{"formula": "NiGaV3Se8", "sg": "R3m, rhombohedral", "case": "at 600 K", "xc": "DFT (r2SCAN)", "size of cubic forces relative to harmonic forces in per cent for classical thermal motion": 26, "percentage contribution of four-phonon processes to the scattering of heat-carrying phonons": 11, "coherences' conductivity κ_C as a percentage of total lattice thermal conductivity": 14}